Computed values

Crystal; Symmetry; Case; Functional; Remark; Result
Si5C3; I-42m; +3% uniaxial strain along [001]; HSE; -; calculated min. direct gap 1.024 eV
KTlPb2Br6; R3; -; HSE; without LO-TO splitting; top zone-centre optical mode 145 1/cm